Computed values

We ran PBE0-D3(BJ)//ωB97X-D3(BJ) on the gas-phase dissociative ionization e⁻ + Hf(EtCp) → Hf + EtCp⁺ + 2 e⁻ (remark: not checked against measurements; an atom's spin-orbit lowering may be too small; a ground state's spin is unsure) and found that its thermochemical threshold at 0 K is 12.04 eV.
When V,N-codoped monoclinic Hf₀.₅Zr₀.₅O₂ (P21/c) with V on 12.5% of cation sites and N on 6.25% of anion sites (stress-free, Hf₁₄Zr₁₄V₄O₆₀N₄ SQS supercell, one configuration) is calculated with GGA-PBEsol (remark: not checked against measurements), the ΔE vs. Pca2_1 is -43.2 meV per formula unit.
When Al–Sc co-doped polar o-phase ZrO₂ (Pca2_1) with Al on 6.25% and Sc on 6.25% of cation sites, compensated by vacancies on 3.12% of O sites (stress-free, Zr₂₈Al₂Sc₂O₆₂ SQS supercell, one configuration) is calculated with r²SCAN+rVV10 (remark: not checked against measurements; a more distorted form of the stress-free polar phase is lower), the a-axis length is 5.240 angstrom, the b-axis length is 5.054 angstrom and the c-axis lattice constant is 5.081 angstrom.
We ran r²SCAN with semicore states on a Zn atom (bonded to 5 O at 2.03 to 2.15 Å) in In-Ga-Zn oxide (amorphous, 3:1:1 metal atomic ratio) (pristine, quenched model 1) (remark: such values missed their lab check; a learned potential made the glass) and found that its QCC C_Q for Zn-67 is 19.4 MHz.
We ran PBEsol on rescaled r²SCAN geometries on B trapped at a vacancy of Al in RuAl in Pm-3m (B next to 8 Ru and 6 Al, including the vacancy's formation, B taken from α-rhombohedral B, removed Al referred to the pure element) (remark: not checked against measurements) and found that its solution energy without ZPE correction is 1.97 eV.
When a Si-for-Hf substitution adjacent to a vacancy on the O sublattice in monoclinic ordered Hf₀.₅Zr₀.₅O₂ in Pc (chemically ordered alloy, most stable configuration at every charge state) is calculated with r²SCAN (remark: its two charges lie on unlike sites or axes; not checked against measurements), the (0/2+) charge transition level above the VBM is 3.40 eV, the pressure dependence of the (+2/0) level above E_V, d(E_T − E_V)/dP is 26 meV/GPa and the pressure coefficient of the depth of the (+2/0) charge transition level below the conduction band edge is -13 meV/GPa.
When an O atom (bonded to 2 In, 1 Ga and 1 Zn; 3.78 Å from the defect) at interstitial H (charge -1; as a hydroxyl; nearest metals Zn at 2.3 Å, Ga at 2.4 Å, Ga at 2.4 Å, In at 2.8 Å and In at 2.9 Å) in In-Ga-Zn oxide (amorphous, 2:2:1 metal atomic ratio) is calculated with HSE06 on r²SCAN geometries (remark: such values missed their lab check; a learned potential made the glass; it may ionize in a larger cell; metals trap two of the electrons, and in HSE06 such forms are almost never as stable as charge +1), the ¹⁷O C_Q is -2.51 MHz.
We ran r²SCAN on hexagonal Ru in P6₃/mmc (stretched along [21̄1̄0] with all other stress components relaxed to a constant 4 GPa hydrostatic pressure, stress and strain in excess of their hydrostatic values) and found that its d(Ru–Ru) (most elongated Ru–Ru bond, tensile strain ε = 0%) is 2.693 angstrom, its d(Ru–Ru) (most elongated Ru–Ru bond, tensile strain ε = 1%) is 2.720 angstrom, its d(Ru–Ru) (most elongated Ru–Ru bond, tensile strain ε = 2.5%) is 2.761 angstrom, its d(Ru–Ru) (most elongated Ru–Ru bond, tensile strain ε = 5%) is 2.828 angstrom, its d(Ru–Ru) (most elongated Ru–Ru bond, tensile strain ε = 7.5%) is 2.895 angstrom and its d(Ru–Ru) (most elongated Ru–Ru bond, tensile strain ε = 10%) is 2.963 angstrom.
We ran r²SCAN + Kubo-Greenwood on PBEsol geometries on atomic site-swapping disorder in tetragonal TiAl in P4/mmm (direction-averaged, atomic motion neglected, long-range order 0.75, ordered limit 1, random limit 0) (remark: not checked against measurements) and found that its electrical resistivity in the T → 0 limit is 133 μΩ cm.
When the C(CHCH₃)CHCHCHCH ring adsorbed on Rh(211) is calculated with r²SCAN+rVV10//rev-vdW-DF2 (remark: the same calculation in rev-vdW-DF2 missed its lab check on binding energies; the slab's lower magnetic state isn't used), the harmonic Gibbs free energy of adsorption at 10 Pa and 200 °C is -2.74 eV, the harmonic Gibbs free energy of adsorption at 10 Pa and 300 °C is -2.44 eV and the harmonic Gibbs free energy of adsorption at 10 Pa and 400 °C is -2.14 eV.
We ran harmonic transition-state theory on optB88-vdW//rev-vdW-DF2 on the reaction MoOF4* → MoF4* + O* on Mo(111) (remark: the same calculation in rev-vdW-DF2 missed its lab check on barriers; it probably has a faster way to split; a reactant or product has no intact minimum; further bonds break past the saddle) and found that its log10 of the forward rate constant in s⁻¹ at 200 °C is 5.2, its log10 of the forward rate constant in s⁻¹ at 300 °C is 6.6, its log10 of the forward rate constant in s⁻¹ at 400 °C is 7.6 and its log10 of the reaction probability per gas-surface collision at 300 °C is 0.0.
When the reaction RuO4 → RuO4* (in which the surface's Si-N bond parts) on a-Si₃N₄ with 4.3 NH₂/nm² and 4.3 NH/nm² (1.16 nm² slab cell, gas phase at 10 Pa) is calculated with transition-state theory on rev-vdW-DF2//r²SCAN+rVV10 (remark: this method missed its lab check on sticking probabilities; an unconfirmed saddle; its edge-sharing tetrahedra may be unusually reactive; its electronic state is in doubt; one patch of a glass that a learned potential made; the slab has a lower form; with estimated vibrations), the log10 of the rate constant of the reverse reaction in s⁻¹ at 250 °C is 0.3.
When the gas-phase dissociative ionization e⁻ + SiH3SiH → SiH⁺ + SiH3 + 2 e⁻ is calculated with B2GP-PLYP-D3(BJ)//ωB97X-D3(BJ) (remark: not checked against measurements), the thermochemical threshold at 0 K is 10.43 eV.
When CH3N adsorbed on Ni-terminated δ-Ni2Si(100) (axes b < a < c) is calculated with RPBE//rev-vdW-DF2 (remark: the same calculation in rev-vdW-DF2 missed its lab check), the E_form (ref. CH₄(g), NH₃(g), H₂(g)) is 1.54 eV.
We ran GGA-PBEsol on wurtzite AlN doped with 25% Sc on the cation sites ((0001) epitaxial film, -2% biaxial strain, alloy modeled by one Al₃₆Sc₁₂N₄₈ SQS) (remark: not checked against measurements) and found that its basal-plane static dielectric constant at fixed strain is 9.38 and its κ_33 (static, fixed strain) is 11.65.
When magnesium- and vanadium-codoped wurtzite AlN, with 25% and 12.5% of cation sites occupied, respectively (stress-free, Al₃₀Mg₁₂V₆N₄₈ SQS supercell, one configuration) is calculated with HSE (remark: the same calculation in r2SCAN+rVV10 missed its lab check), the optical dielectric constant normal to the c-axis is 4.86 and the ε_∞ parallel to c is 5.23.
We ran r²SCAN+rVV10 on rev-vdW-DF2 geometries on an ordered monolayer of the thiol C11H24OS (R-SH → RS* + H*, R = 11-hydroxyundecyl, H* on a surface anion) on WO₃(001) (monoclinic, clean surface) (areal density 3.69 nm⁻², 2-molecule supercell) (remark: not checked against measurements; protons moved, so the layer isn't quite the equation's product) and found that its SAM formation energy per molecule vs the unfunctionalized surface and gas-phase precursor (negative if exothermic) is -1.99 eV.
When gaseous W(NO) (name: nitrosyltungsten) is calculated with binary-encounter-Bethe (BEB) theory on Hartree-Fock orbitals with an ωB97M-V threshold (remark: not checked against measurements; Hartree-Fock's electronic state may differ from DFT's; a ground state's spin is unsure; spin-contaminated), the k_ion (Maxwellian electrons, k_BT = 2 eV) is 6.1e-16 m³/s, the k_ion (Maxwellian electrons, k_BT = 3 eV) is 3.7e-15 m³/s, the k_ion (Maxwellian electrons, k_BT = 5 eV) is 1.8e-14 m³/s and the k_ion (Maxwellian electrons, k_BT = 10 eV) is 7.4e-14 m³/s.
We ran ωB97X-D3(BJ) on the transition state of the gas-phase protolysis Ru(EtCp)(dmpd) + HCl → Ru(dmpd)Cl + EtCpH (singlet path; EtCpH: 1-ethylcyclopentadiene, dmpd: 2,4-dimethylpentadienyl) and found that its length of the developing hydrogen–carbon bond is 1.15 angstrom and its H–C Mayer bond order (forming bond) is 0.76.
When an In atom (bonded to 6 O; 3.48 Å from the defect) at an O vacancy holding one H (charge +1; as H on metal; the missing O was bonded to 2 In and 1 Ga; nearest metals In at 2.0 Å, Ga at 2.0 Å, In at 2.1 Å, Ga at 3.0 Å and In at 3.5 Å) in amorphous InGaZnO4 of low density (5.24 g/cm³) is calculated with r²SCAN (remark: not checked against measurements; a learned potential made the glass; without the cell's charged background, about 0.2 eV higher per unit of positive charge; with the core hole its sign may differ), the initial-state indium 1s core-electron binding energy minus its mean value in the film without defects is 0.01 eV and the In 1s binding energy shift without final-state effects, relative to the same atom in the absence of the defect is 0.00 eV.
We ran a collision-limit estimate on ωB97M-V//PBE0-D3(BJ) on the gas-phase reaction [HfPh4]2 → 2 HfPh4 (remark: not checked against measurements) and found that its upper limit of log10 k∞ (k∞ in s⁻¹) at 200 °C is 12.3.
We ran PBEsol ΔSCF on HSE06 geometries on a C atom (bonded to 1 C at 1.60 Å and 3 Si at 1.88 to 1.92 Å; 1.2 Å from the defect's centre; 1.3 Å into the 4H-SiC from the interface at the Si face (0001) of 4H-SiC) at a regular C-C bond with added H (charge -1; 0.5 Å into the 4H-SiC from the interface at the Si face (0001) of 4H-SiC) in a stack of SiO2 on the polar faces of 4H-SiC (model 4) (remark: atoms' shifts narrowly missed their lab check; one small model of the interface; the named bond stays whole, and another breaks) and found that its defect-induced shift in the C 1s binding energy of the same atom is -0.62 eV, its C 1s binding-energy shift excluding final-state screening, vs. the same atom with no defect is -0.73 eV and its final-state component of the C 1s CLS vs. the same atom in the defect-free cell is 0.11 eV.
We ran r²SCAN on a freestanding nanowire (growth direction [001], diameter 0.76 nm) of orthorhombic PtSi in Pnma (18 atoms per unit cell, composition Pt₉Si₉, T = 300 K, transport along the wire axis) (remark: not checked against measurements; partly reconstructed from the ideal cut; gapped, so only thermal carriers conduct and the value is very unsure) and found that its ballistic conductance is 0.710 G₀, its ballistic Landauer conductance per cross-sectional area G/A is 0.120 ×10¹⁵ S/m², its ballistic conductance per unit area relative to bulk is 0.308 and its relative conductivity σ/σ_bulk (constant-τ approximation, same τ for both) is 0.173.
When a primary O recoil in HfO₂ (monoclinic baddeleyite, a < b < c, β = 99°, PKA coordinated by 4 Hf, 192-atom supercell at 0 K, recoil direction about 3° from [001] and 50° from the direction to a bonded neighbor, impact parameter 0.2 Å to the O atom 2.6 Å ahead, single trajectory at a PKA energy of 20.6 eV) is calculated with r²SCAN molecular dynamics, the residual Hf vacancy count is 0.00, the residual O vacancy count is 1, the final N_int + N_off-site + N_antisite is 1, the number of atoms that replaced another atom of the same element is 2 and the final PKA distance d_final from its starting site is 2.5 angstrom.